First-principles data

We ran r²SCAN on SnMgLi₂ (F-43m, no. 216) and found that its density is 3.380 g/cc, its ⟨d_NN⟩ is 2.925 Å, its cell length a is 6.756 Å and its ⟨d⟩ from the Sn site to its 8 NNs is 2.925 Å.